DFT results

gas-phase reaction Ta(CH3O)5 → Ta(CH3O)3(HCHO) + CH3OH by ωB97M(2)//PBE0-D3(BJ) (remark: not checked against measurements) => ΔH_rxn at 298 K 185.1 kJ/mol
the gas-phase reaction SbH2(NiPr2) → SbH2(NHiPr) + propene by r2SCAN-D4//PBE0-D3(BJ) (remark: not checked against measurements) => heat of reaction at 298 K (ΔH, negative if exothermic) 60.8 kJ/mol
gas-phase reaction SiBr2(CH3)2 → SiBr2CH3 + CH3 by r2SCAN-D4//PBE0-D3(BJ) (remark: not checked against measurements) => ΔH_rxn at 298 K 350.1 kJ/mol
gas-phase oxidative addition WCp2 + SiH4 → WH(SiH3)Cp2 by r2SCAN-D4//ωB97X-D3(BJ) (remark: the same calculation in ωB97M-V missed its lab check on transition metals' reaction enthalpies; strong spin-orbit coupling is left out) => heat of reaction ΔH at 298 K -183.4 kJ/mol
gas-phase reaction Al(CH3CH(CH2)CH3)2(CH2CHCH2) → Al(CH3CH(CH2)CH3)(CH2CHCH2)(CH3CHCH2) + CH3 by r2SCAN-D4//PBE0-D3(BJ) (remark: not checked against measurements) => ΔH_rxn at 298 K 294.2 kJ/mol
the gas-phase reaction Al(C2H5)2(CH3O) → Al(C2H5)2 + CH3O by CCSD(T)//PBE0-D3(BJ) (remark: not checked against measurements) => ΔH_rxn at 298 K 490.3 kJ/mol
gas-phase reaction SiH3OC(CF3)(CHC(CF3)(O)) → SiH2OC(CF3)(CHC(CF3)(O)) + H by ωB97M-V//PBE0-D3(BJ) => ΔH_rxn at 298 K 168.0 kJ/mol
the gas-phase ligand exchange TiF4 + BH3 → TiHF3 + BH2F by PW6B95-D3(BJ)//ωB97X-D3(BJ) (remark: not checked against measurements) => heat of reaction ΔH at 298 K 42.1 kJ/mol
gas-phase reaction Ir(CH2CHCH2)(CO)3 → Ir(CH2CHCH2)(CO)2 + CO by r2SCAN-D4//PBE0-D3(BJ) (remark: not checked against measurements) => ΔH_rxn at 298 K 92.9 kJ/mol
gas-phase reaction Ti(NHEt)(NMe2)3 → TiH(NMe2)3 + HN=CHMe by r2SCAN-D4//PBE0-D3(BJ) (remark: not checked against measurements) => heat of reaction at 298 K (ΔH, negative if exothermic) 185.6 kJ/mol
gas-phase reaction In(OEt) → InH + MeCHO by ωB97M-V//PBE0-D3(BJ) (remark: not checked against measurements) => heat of reaction at 298 K (ΔH, negative if exothermic) 157.5 kJ/mol, Gibbs free energy change of the reaction at 298 K and 1 bar 116 kJ/mol, Gibbs free energy change of the reaction at 500 K and 1 bar 85 kJ/mol, Gibbs free energy change of the reaction at 700 K and 1 bar 54 kJ/mol
gas-phase reaction CH3CH2SH + Si(OCH3)(OSiH3)3 → Si(OH)(OSiH3)3 + CH3CH2SCH3, second reactant: a molecular model of a methoxy group; surface modeled: silica by ωB97M-V//ωB97X-D3(BJ) (remark: not checked against measurements) => heat of reaction ΔH at 298 K -43.6 kJ/mol, reaction free energy ΔG at 100 °C and 1 bar -43.9 kJ/mol, reaction free energy ΔG at 200 °C and 1 bar -44.5 kJ/mol, reaction free energy ΔG at 300 °C and 1 bar -45.3 kJ/mol, reaction free energy ΔG at 400 °C and 1 bar -46.2 kJ/mol
gas-phase reaction CH3N(CH3)CHCHN(CH3)CH3 → CH3N(CH3)CHCHNCH3 + CH3 by CCSD(T)//PBE0-D3(BJ) => ΔH_rxn at 298 K 245.6 kJ/mol
gas-phase reaction CH3CH2SH + cyclo[OSiH2OSiH2] → CH3CH2SSiH2OSiH2OH, second reactant: a molecular model of a siloxane ring of two Si; surface modeled: silica by PBE0-D3(BJ)//ωB97X-D3(BJ) (remark: not checked against measurements) => heat of reaction ΔH at 298 K -92.9 kJ/mol
gas-phase abstraction Ir(EtCp)(cod) + OH → Ir(cyclo[C(CHCH3)CHCHCHCH])(cod) + H2O, cod: 1,5-cyclooctadiene by r2SCAN-D4//ωB97X-D3(BJ) (remark: the same calculation in ωB97M-V missed its lab check on transition metals' reaction enthalpies) => heat of reaction ΔH at 298 K -130.8 kJ/mol
gas-phase ligand exchange Ir(hfac)(CO)2 + AlH3 → IrH(CO)2 + AlH2(hfac), hfac: hexafluoroacetylacetonate by PW6B95-D3(BJ)//ωB97X-D3(BJ) (remark: not checked against measurements) => heat of reaction ΔH at 298 K -62.7 kJ/mol